Simulation summary

Within ωB97M(2)//PBE0-D3(BJ), the gas-phase reaction TeH(OEt) → TeH(OH) + C2H4 (remark: not checked against measurements) is found to have a reaction enthalpy at 298 K of 65.8 kJ/mol.
Mo(110) with adsorbed Mo(C$_{2}$H$_{4}$)F$_{4}$ was studied in rev-vdW-DF2 (remark: some starts fell apart, so it may be short-lived), where its net Bader charge of the adsorbate equals -1.81 e, its Δφ on adsorption at 1.12 nm² per adsorbate equals 0.59 eV and its highest unscaled harmonic adsorbate frequency ω$_{max}$ equals 2994 1/cm.
The reaction O-H* + HfCpCl3 → O-Hf(C5H5)Cl2* + HCl (HfCpCl3 = trichloro(cyclopentadienyl)hafnium) at a full inhibitor layer of acetic acid (bound by AcOH + OH* → C2H3O2* + H2O; 3.4 per nm²), less one molecule per cell, on amorphous SiO2 with 4.1 OH per nm² (1.45 nm² cell, gas at 10 Pa) was studied in transition-state theory on HSE06-D3(BJ)//r2SCAN+rVV10 (remark: not checked against measurements; one patch of a glass that a learned potential made; the slab has a lower form; with estimated vibrations), where its Arrhenius activation energy for reaction from the adsorbed state (250 °C) equals 0.72 eV, its common logarithm of the forward reaction rate coefficient (per second, from the adsorbed state) at 250 °C equals 6.2, its decadic logarithm of the reverse reaction rate constant, k in s⁻¹, at 250 °C equals 9.5, its E$_{A}$ (Arrhenius) for volatile product desorption at 250 °C equals 0.30 eV, its lg(k$_{des}$/s⁻¹) for gaseous product desorption, T = 250 °C equals 11.6 and its log10 of the reaction probability at 250 °C equals -2.7.
the surface vacancy V_Al on Al/Cu-terminated CuAl(100) (C2/m phase) (ideal bulk cut, most stable termination, unit cell with β = 125°) was studied in RPBE (remark: not checked against measurements; its lowest form is Al vacancy plus Cu vacancy plus Cu adatom; this ideal face wouldn't be stable in equilibrium), where its E$_{f}$^eff at 300 °C (relative to stoichiometric bulk) equals 0.70 eV.
Within PBEsol (partly with r2SCAN force constants) + T-matrix and Boltzmann transport, hafnium-site silicon in monoclinic hafnium(IV) oxide (defect charge -2, concentration 1e20 cm⁻³, carrier-phonon scattering not included) (remark: the same calculation in r2SCAN missed its lab check on dopants that give free carriers; the defect's scattering is probably a little low; the host's anharmonic force constants fit less well than usual) is found to have a mean phonon-defect scattering rate at 1.5 THz (force-constant perturbation only) of 5.7 ns⁻¹, a mean phonon-defect scattering rate at 2 THz (force-constant perturbation only) of 28 ns⁻¹, a mean phonon-defect scattering rate at 3 THz (force-constant perturbation only) of 82 ns⁻¹, a mean phonon-defect scattering rate at 4 THz (force-constant perturbation only) of 65 ns⁻¹, a mean phonon-defect scattering rate at 6 THz (force-constant perturbation only) of 75 ns⁻¹ and a mean phonon-defect scattering rate at 8 THz (force-constant perturbation only) of 91 ns⁻¹.
Within ωB97M-V//ωB97X-D3(BJ), gaseous SiMe2(NH2) (name: amidodimethylsilicon) is found to have a Si 3p character of the orbital vacated on vertical ionization of 50 %, a N 2p character of the orbital vacated on vertical ionization of 15 %, a Si 3s character of the orbital vacated on vertical ionization of 14 %, a H 1s character of the orbital vacated on vertical ionization of 7 %, a C 2p character of the orbital vacated on vertical ionization of 6 % and a share of the vertical-ionization hole orbital not accounted for by the isolated atoms' occupied shells of 5 %.
Within a collision-limit estimate on r2SCAN-D4//PBE0-D3(BJ), the gas-phase reaction MoFCl4 → MoCl4 + F (remark: not checked against measurements) is found to have a common logarithm of an upper bound on the high-pressure-limit rate constant in s⁻¹ at 200 °C of -21.7, a common logarithm of an upper bound on the high-pressure-limit rate constant in s⁻¹ at 300 °C of -15.0 and a common logarithm of an upper bound on the high-pressure-limit rate constant in s⁻¹ at 400 °C of -10.4.
MoOCl4 adsorbed on Ru(0001), with a quarter layer of O in hcp hollows (2×2) (coverage 0.99 per nm², reacted: split into MoOCl3 (on O and Ru) and Cl (on Ru), 1 Mo-Cl bond opened) was studied in r2SCAN+rVV10 (remark: not checked against measurements; other products may be lower), where its reactive chemisorption energy, gas-phase reference (negative = exothermic) equals -4.28 eV.
Within optB88-vdW//rev-vdW-DF2, CH3NHCH2 adsorbed on Co(0001) (remark: the same calculation in rev-vdW-DF2 missed its lab check) is found to have a reaction energy to form it from the gases CH$_{4}$, NH$_{3}$ and H$_{2}$ of 1.33 eV.
An In atom (neighbours O at 2.04, 2.12, 2.17, 2.21 and 2.25 Å; nearest metal In at 3.13 Å; 3.01 Å from the defect) at an O vacancy holding one H (charge 0; as H on metal; the missing O was bonded to 3 In and 1 Ga; nearest metals In at 2.2 Å, Ga at 2.5 Å, In at 2.7 Å, In at 2.9 Å and Zn at 3.4 Å) in amorphous 5:1:6 indium-gallium-zinc oxide was studied in LAK on r2SCAN geometries (remark: a learned potential made the glass; it may ionize in a larger cell; this form is never the stable one in HSE06), where its site-projected s spin magnetisation (PAW sphere) equals 0.003 electrons, its α minus β p-electron population in the atom's PAW sphere equals 0.002 electrons and its d-orbital spin population in the atom's PAW sphere equals 0.001 electrons.
La4 Pb3 in No. 220 (geometry optimized at the r²SCAN level) was studied in HSE06 (remark: its Fermi surface is small, so slight doping could change this greatly; it has a gap, or nearly one, in some functional, so may be no metal), where its ballistic conductance per unit area across the (001) plane equals 0.0129 ×10¹⁵ S/m², its ballistic conductance per unit area across the (110) plane equals 0.0117 ×10¹⁵ S/m² and its ballistic conductance per unit area across the (111) plane equals 0.0120 ×10¹⁵ S/m².
Gallium-site magnesium in hexagonal gallium mononitride (defect charge -1, concentration 1e20 cm⁻³, carrier-phonon scattering not included) was studied in PBEsol (partly with r2SCAN force constants) + T-matrix and Boltzmann transport (remark: the same calculation in r2SCAN missed its lab check on dopants that give free carriers; the defect's scattering is probably a little low), where its mean phonon-defect scattering rate at 1 THz (force-constant perturbation only) equals 0.023 ns⁻¹, its mean phonon-defect scattering rate at 1.5 THz (force-constant perturbation only) equals 0.11 ns⁻¹, its mean phonon-defect scattering rate at 2 THz (force-constant perturbation only) equals 0.36 ns⁻¹, its mean phonon-defect scattering rate at 3 THz (force-constant perturbation only) equals 2.3 ns⁻¹, its mean phonon-defect scattering rate at 4 THz (force-constant perturbation only) equals 17 ns⁻¹ and its mean phonon-defect scattering rate at 6 THz (force-constant perturbation only) equals 14 ns⁻¹.
Within HSE06 on r2SCAN geometries, an In atom (bonded to 6 O; 2.33 Å from the defect) at an O vacancy holding two H (charge +2; as one H on metal and a hydroxyl; the missing O was bonded to 1 In, 1 Ga and 2 Zn; nearest metals Ga at 1.8 Å, Zn at 2.1 Å, In at 2.3 Å, Zn at 2.5 Å and Zn at 3.3 Å) in a-InGaZnO$_{4}$ model prepared by cooling at 270 K/ps (remark: such values missed their lab check, which had only other elements; a learned potential made the glass) is found to have an indium-115 quadrupolar coupling C_Q of 200 MHz.
Within r2SCAN-D4//ωB97X-D3(BJ), gaseous TiBr2 (name: titanium dibromide) (remark: the singlet is spin-contaminated, so the true gap is probably about twice this) is found to have a singlet energy relative to the triplet (without ZPE) of 0.47 eV.
Within ωB97M-V//ωB97X-D3(BJ), the gas-phase dissociative ionization e⁻ + InMeF(dmp) → InMe(dmp)⁺ + F + 2 e⁻ (dmp: 3-dimethylaminopropyl) (remark: not checked against measurements) is found to have a thermochemical onset at 0 K of 10.38 eV.
Within a collision-limit estimate on r2SCAN-D4//PBE0-D3(BJ) with Lindemann falloff, the gas-phase reaction Al(CH3CH(CH2)CH3)F2 → Al(CH3CHCH2)F2 + CH3 (remark: not checked against measurements) is found to have a log10 of the upper limit to the rate constant in s⁻¹ at 300 °C in 100 Pa of N$_{2}$ of -7.8.
the gas-phase dissociation TiCl3(NMe2) → TiCl2(NMe2) + Cl was studied in r2SCAN-D4//ωB97X-D3(BJ) (remark: not checked against measurements), where its BDE at 0 K equals 4.38 eV.
Within PBEsol, perovskite CaHfO3 ((001) film at -3% biaxial strain, space group P21/m, pseudocubic axes a ≤ b) (remark: the same calculation in r2SCAN+rVV10 missed its lab check; r2SCAN+rVV10 missed a lab check of how strain shifts anatase's soft mode) is found to have a polar soft-mode frequency ω$_{SM}$ along a of 282 1/cm, a soft phonon frequency for polarization along b of 75 1/cm, a soft-mode frequency ω$_{s}$ in the c direction of 105 1/cm, a soft-mode share of the a-axis lattice permittivity of 0.42, a Δε$_{soft}$/ε$_{ion}$ along b of 0.21 and a fraction of the c-axis ionic permittivity due to the soft mode of 0.27.
Within LC-ωPBE-D3(BJ)/SMD//B3LYP-D4, the aqueous substitution reaction between H$_{3}$PO$_{4}$ and Sn(OH)$_{3}$(OSi(OH)$_{3}$) yielding Sn(OH)$_{3}$(OP(O)(OH)$_{2}$) and Si(OH)$_{4}$ (un-ionized molecules at 1 M in pure water, without explicit solvation) (remark: checked against only a few measurements) is found to have a reaction free energy at 25 °C of -10.6 kJ/mol.
Within DD-PBE0 on HSE06 geometries, titanium-site copper in rutile titanium(IV) oxide in No. 136 (charge 0, spin 3/2, about C1 symmetry, nucleus: O with 2 Ti at 1.88 to 1.93 Å and 1 Cu at 1.99 Å, 1.99 Å from the atom with the most spin, mean of 3 alike) (remark: a lower, rearranged state exists) is found to have an a$_{iso}$(¹⁷O) of -16.0 MHz, an A$_{dip}$(¹⁷O) (A∥ = A$_{iso}$ + 2A_dip) of -8.11 MHz, a ¹⁷O C$_{Q}$ of -3.79 MHz and a Voronoi atomic spin population ρ of 0.150 electrons.
the gas-phase dissociative electron attachment e⁻ + Ru(allyl)Cl(CO)2 → RuCl(CO)2 + allyl⁻ was studied in B2GP-PLYP-D3(BJ)//ωB97X-D3(BJ) (remark: not checked against measurements), where its thermochemical onset at 0 K equals 2.05 eV.
The model's 48 O atoms bonded to four Sn in the SnO in a stack of amorphous Al$_{2}$O$_{3}$ on the (001) surface of SnO was studied in PBEsol on HSE06+D3(BJ) geometries (remark: atoms' shifts narrowly missed their lab check; one small model of the interface), where its mean initial-state O 1s binding energy shift relative to the average in the SnO interior equals -0.01 eV, its lowest initial-state shift ΔE$_{B}$ of the O 1s level relative to its mean in the interior of the SnO equals -0.19 eV and its top of the range of initial-state O 1s core-level shifts referenced to the average line inside the SnO equals 0.23 eV.
Si on N's site next to interstitial H in β-Si3N4 in P63/m (charge +1, spin 1/2, on the N site with 3 Si at a mean 1.74 Å, about Cs symmetry, nucleus: Si with 4 N at 1.70 to 1.83 Å, 4.62 Å from the atom with the most spin) was studied in DD-PBE0 on HSE06 geometries (remark: this charge is never the stable one), where its Voronoi atomic spin population ρ equals 0.008 electrons.
a Si vacancy near the interface of pseudomorphic Si0.75Ge0.25 on Si(001) (2.0 Å into the Si from interface 1, at a site bonded to 4 Si, Fermi level at the VBM of Si0.75Ge0.25, against Si) was studied in HSE06 (remark: one site in one model; a nearby site is lower; a lower state of another sort isn't counted; not checked against measurements), where its ΔH$_{f}$ (q = +2) equals 4.46 eV, its ΔH$_{f}$ (q = +1) equals 4.22 eV, its ΔH$_{f}$ (q = 0) equals 4.10 eV and its ΔH$_{f}$ (q = -1) equals 4.56 eV.